Simulation summary

Ca2SeH2 [I4/mmm, no. 139] by GGA-PBEsol => elastic Debye temperature 393.5 K
MgGa2SnN4 [I-42m, no. 121] by GGA-PBEsol => elastic Debye temperature 532.4 K